Simulation summary

Compound  Space group  Functional  Unit-cell edge length a [Å]  c [Å]  Mass per unit volume [g/cm^3]  Mean nearest-neighbor separation [Å]
AlIn<sub>7</sub>As<sub>3</sub>Sb<sub>5</sub>  P3m1  DFT-PBEsol  4.452  29.32  5.492  2.695